At the transition-state theory on r2SCAN+rVV10 level, the reaction N-H* + MoOF4 → N-MoOF3* + HF on β-Si3N4(0001) with mixed OH/NH termination (6.0 and 6.0 groups per nm², respectively) (lateral cell area 1.50 nm², under 10 Pa of gas) (remark: this method missed its lab check on sticking probabilities; a lower path may exist; includes a surface proton's move; the slab has a lower form; with estimated vibrations) shows a lg(A/s⁻¹) for the forward reaction of the adsorbed reactant, T = 250 °C of 13.2 and a log10 of the first-order rate constant for reaction of the adsorbed species, in s⁻¹, at 250 °C of -8.2.
At the transition-state theory on r2SCAN+rVV10 level, the reaction Ru(tmm)(CO)3 → Ru(tmm)(CO)2* + CO* (Ru(tmm)(CO)3 = tricarbonyl(trimethylenemethane)ruthenium) at a full inhibitor layer of methanethiol (bound by MeSH → CH3S* + ½ H2; 6.1 per nm²), less one molecule per cell, on clean Cu(111) (lateral cell area 1.48 nm², under 10 Pa of gas) (remark: not checked against measurements; a spectator ligand has slipped on or left its metal; an unconfirmed saddle; the inhibitors move aside, over an unknown barrier; the top may be a constrained point on the way into the layer; with estimated vibrations) shows a lg(A/s⁻¹) for the forward reaction of the adsorbed reactant, T = 250 °C of 13.0 and a log10 of the first-order rate constant for reaction of the adsorbed species, in s⁻¹, at 250 °C of -2.1.
According to transition-state theory on r2SCAN+rVV10, the reaction Ru(PhEt)(Et-chd·H)* + H2 → RuH(PhEt)(Et-chd·H)* + H* (with that H on an atom that held the fragment) on amorphous Al2O3 with 7.2 OH per nm², carrying the product of O-H* + Ru(PhEt)(Et-chd) → O-Ru(PhEt)(Et-chd·H)* (1.11 nm² cell, gas at 10 Pa) (remark: not checked against measurements; a lower path may exist; one patch of a glass that a learned potential made; the adsorbed and transition states count from slightly different forms of the surface; the reference surface relaxed to a lower form; the slab has a lower form; the surface rearranged as it relaxed; with estimated vibrations) has a lg(A/s⁻¹) for the forward reaction of the adsorbed reactant, T = 250 °C of 11.7 and a log10 of the first-order rate constant for reaction of the adsorbed species, in s⁻¹, at 250 °C of 3.3.
At the transition-state theory on r2SCAN+rVV10 level, the reaction Hf(NMe2)4 → Hf(NMe2)3* + NMe2* (Hf(NMe2)4 = tetrakis(dimethylamido)hafnium) at a full inhibitor layer of iodoethane (bound by EtI → C2H4* + I* + ½ H2; 2.7 per nm²), less one molecule per cell, on clean W(110) (lateral cell area 1.48 nm², under 10 Pa of gas) (remark: not checked against measurements; from a constrained structure, not a true saddle; the inhibitors move aside, over an unknown barrier; the reference layer relaxed to a lower form; with estimated vibrations) shows a lg(A/s⁻¹) for the forward reaction of the adsorbed reactant, T = 250 °C of 8.2 and a log10 of the first-order rate constant for reaction of the adsorbed species, in s⁻¹, at 250 °C of 0.9.
According to transition-state theory on r2SCAN+rVV10, the reaction MoCl5 → MoCl4* + Cl* at a full inhibitor layer of butyl(dimethylamino)dimethylsilane (bound by SiMe2(nBu)(NMe2) → SiC8H20N* + ½ H2; 2.0 per nm²), less one molecule per cell, on bare Mo(110) (1.54 nm² cell, gas at 10 Pa) (remark: not checked against measurements; from a constrained structure, not a true saddle; with estimated vibrations) has a lg(A/s⁻¹) for the forward reaction of the adsorbed reactant, T = 400 °C of 13.2 and a log10 of the first-order rate constant for reaction of the adsorbed species, in s⁻¹, at 400 °C of 11.7.
At the transition-state theory on r2SCAN+rVV10 level, the reaction [C6H4N3]* + Ru(EtCp)2 → EtCp* + [C6H4N3]Ru(EtCp)* (Ru(EtCp)2 = bis(ethylcyclopentadienyl)ruthenium) at a full inhibitor layer of benzotriazole (bound by benzotriazole → C6H4N3* + ½ H2; 5.0 per nm²), less one molecule per cell, on clean TiN(100) surface (lateral cell area 1.78 nm², under 10 Pa of gas) (remark: not checked against measurements; from a constrained structure, not a true saddle; with estimated vibrations) shows a lg(A/s⁻¹) for the forward reaction of the adsorbed reactant, T = 250 °C of 13.5 and a log10 of the first-order rate constant for reaction of the adsorbed species, in s⁻¹, at 250 °C of -75.5.
According to transition-state theory on r2SCAN+rVV10, the reaction [C3H8N]* + Hf(NMe2)4 → NMe2* + [C3H8N]Hf(NMe2)3* (Hf(NMe2)4 = tetrakis(dimethylamido)hafnium) at a full inhibitor layer of trimethylamine (bound by NMe3 → C3H8N* + ½ H2; 3.2 per nm²), less one molecule per cell, on clean Ru(0001) (lateral cell area 1.57 nm², under 10 Pa of gas) (remark: not checked against measurements; from a constrained structure, not a true saddle; with estimated vibrations) has a lg(A/s⁻¹) for the forward reaction of the adsorbed reactant, T = 250 °C of 8.6 and a log10 of the first-order rate constant for reaction of the adsorbed species, in s⁻¹, at 250 °C of 0.8.
According to transition-state theory on r2SCAN+rVV10, the reaction [C2H2N3]* + HfCp(NMe2)3 → NMe2* + [C2H2N3]Hf(C5H5)(NMe2)2 (HfCp(NMe2)3 = (cyclopentadienyl)tris(dimethylamido)hafnium) at a full inhibitor layer of 1,2,4-triazole (bound by triazole + OH* → C2H2N3* + H2O; 3.4 per nm²), less one molecule per cell, on amorphous SiO2 with 4.1 OH/nm² (lateral cell area 1.45 nm², under 10 Pa of gas) (remark: not checked against measurements; a higher saddle may lie on the way; an unconfirmed saddle; one patch of a glass that a learned potential made; the slab has a lower form; with estimated vibrations) has a lg(A/s⁻¹) for the forward reaction of the adsorbed reactant, T = 250 °C of 11.3 and a log10 of the first-order rate constant for reaction of the adsorbed species, in s⁻¹, at 250 °C of 5.1.
According to transition-state theory on r2SCAN+rVV10, the reaction O-[C8H11O2Si]* + Hf(NMe2)4 → O-Hf(NMe2)3* + [C8H11O2Si]NMe2* (Hf(NMe2)4 = tetrakis(dimethylamido)hafnium) at a full inhibitor layer of trimethoxy(phenyl)silane (bound by SiPh(OMe)3 + H* → SiC8H11O2* + CH4O; 2.5 per nm²), less one molecule per cell, on amorphous HfO2 with 6.7 OH/nm² (lateral cell area 1.19 nm², under 10 Pa of gas) (remark: not checked against measurements; an unconfirmed saddle; one patch of a glass that a learned potential made; the reference layer relaxed to a lower form; with estimated vibrations) has a lg(A/s⁻¹) for the forward reaction of the adsorbed reactant, T = 250 °C of 10.3 and a log10 of the first-order rate constant for reaction of the adsorbed species, in s⁻¹, at 250 °C of -1.6.
At the transition-state theory on r2SCAN+rVV10 level, the reaction [C2H3O2]* + Ru(EtCp)2 → EtCp* + [C2H3O2]Ru(EtCp) (Ru(EtCp)2 = bis(ethylcyclopentadienyl)ruthenium) at a full inhibitor layer of acetic acid (bound by AcOH + OH* → C2H3O2* + H2O; 3.4 per nm²), less one molecule per cell, on amorphous WO3 with 4.1 OH per nm² (a model of tungsten's native oxide) (1.46 nm² cell, gas at 10 Pa) (remark: not checked against measurements; a higher saddle may lie on the way; an inhibitor lifts off the surface, over an unknown barrier; from a constrained structure, not a true saddle; its electronic state is in doubt; may be too low, as electrons probably enter the slab's coarsely sampled conduction band; one patch of a glass that a learned potential made; with estimated vibrations) shows a lg(A/s⁻¹) for the forward reaction of the adsorbed reactant, T = 250 °C of 13.2 and a log10 of the first-order rate constant for reaction of the adsorbed species, in s⁻¹, at 250 °C of -9.8.
According to transition-state theory on r2SCAN+rVV10, the reaction MoCl5 → MoCl5* (between the inhibitors) at a full inhibitor layer of trimethoxy(propyl)silane (bound by Si(nPr)(OMe)3 → SiC6H15O3* + ½ H2; 1.8 per nm²) on clean Pt(111) (lateral cell area 1.67 nm², under 10 Pa of gas) (remark: not checked against measurements; from a constrained structure, not a true saddle; the adsorbed precursor is ionized, so this holds only at about one per cell; the inhibitors move aside, over an unknown barrier; the top may be a constrained point on the way into the layer; with estimated vibrations) has a lg(A/s⁻¹) for the forward reaction of the adsorbed reactant, T = 400 °C of 12.2 and a log10 of the first-order rate constant for reaction of the adsorbed species, in s⁻¹, at 400 °C of 10.0.
According to transition-state theory on r2SCAN+rVV10, the reaction Ru(EtCp)(NC4H4) → Ru(EtCp)* + NC4H4* (Ru(EtCp)(NC4H4) = (ethylcyclopentadienyl)(pyrrolyl)ruthenium) on bare C54-phase TiSi2(001) (lateral cell area 1.57 nm², under 10 Pa of gas) (remark: this method missed its lab check on sticking probabilities; a higher saddle may lie on the way; the adsorbed molecule has a nearly broken bond; the slab has a lower form) has a lg(A/s⁻¹) for the forward reaction of the adsorbed reactant, T = 250 °C of 13.3 and a log10 of the first-order rate constant for reaction of the adsorbed species, in s⁻¹, at 250 °C of 8.0.
According to transition-state theory on r2SCAN+rVV10, the reaction [C2H3O2]* + Zr(NMe2)4 → NMe2* + [C2H3O2]Zr(NMe2)3* (Zr(NMe2)4 = tetrakis(dimethylamido)zirconium) at a full inhibitor layer of acetic acid (bound by AcOH + OH* → C2H3O2* + H2O; 4.5 per nm²), less one molecule per cell, on hydroxylated ZrO2(-111) in the monoclinic phase, with 4.5 bridging OH/nm² (lateral cell area 1.33 nm², under 10 Pa of gas) (remark: not checked against measurements; from a constrained structure, not a true saddle; the constraint may raise the top; with estimated vibrations) has a lg(A/s⁻¹) for the forward reaction of the adsorbed reactant, T = 250 °C of 13.1 and a log10 of the first-order rate constant for reaction of the adsorbed species, in s⁻¹, at 250 °C of 1.3.
At the transition-state theory on r2SCAN+rVV10 level, the reaction Si-H* + HfCl4 → Si-HfCl3* + HCl on H/Si(100)-(2×1) at one H per dimer atom (lateral cell area 1.18 nm², under 10 Pa of gas) (remark: this method missed its lab check on sticking probabilities; with estimated vibrations) shows a lg(A/s⁻¹) for the forward reaction of the adsorbed reactant, T = 250 °C of 12.0 and a log10 of the first-order rate constant for reaction of the adsorbed species, in s⁻¹, at 250 °C of -4.2.
At the transition-state theory on r2SCAN+rVV10 level, the reaction O-[C4H12NSi]* + Hf(NMe2)4 → O-Hf(NMe2)3* + [C4H12NSi]NMe2 (Hf(NMe2)4 = tetrakis(dimethylamido)hafnium) at a full inhibitor layer of bis(dimethylamino)dimethylsilane (bound by SiMe2(NMe2)2 + H* → SiC4H12N* + C2H7N; 3.1 per nm²), less one molecule per cell, on amorphous Ta2O5 with 4.7 OH/nm² (lateral cell area 1.27 nm², under 10 Pa of gas) (remark: not checked against measurements; from a constrained structure, not a true saddle; one patch of a glass that a learned potential made; other bonds change too; the slab has a lower form; the true top may be higher; with estimated vibrations) shows a lg(A/s⁻¹) for the forward reaction of the adsorbed reactant, T = 250 °C of 8.5 and a log10 of the first-order rate constant for reaction of the adsorbed species, in s⁻¹, at 250 °C of -6.1.